Crystal	Space group	Case	Theory	Remark	Result
Sr4Bi2O	I4mm	interstitial Li	a hydrogen-like model (on r²SCAN+rVV10's band mass)	a hydrogen-like estimate	donor ionization energy ΔED from the conduction band edge 0.01 eV; min(ET − EV, EC − ET) for the deepest defect level 0.01 eV
orthorhombic Al₁₀Sn₂O₁₉	Cmc2₁, no. 36	-	HSE06	-	net magnetization 0.0 μB per atom